DFT results

## monoclinic HfO$_2$(-111) hydroxylated to 2.3 bridged and 2.3 terminal OH groups/nm², O atom (in C9H17HfN2O3; bonded to H and O, and to Hf of the surface; donating an H bond to O) of the adsorbed product of the step O-Hf(C5H5)(NMe2)2* + O3 → O-Hf(C5H5)(NMe2)(NMeCH2-OOOH)* (earlier: HfCp(NMe2)3 binds at O-H and loses NMe2 as HNMe2), coverage 0.76 per nm²
HSE06 ΔSCF on r2SCAN+rVV10 geometries results
remark: not checked against measurements; the product may have lower forms; less sure, as electrons probably drifted into a level that the hole pulls down
ΔE$_B$(O 1s) relative to O-bound O in O$_3$ gas: -3.44 eV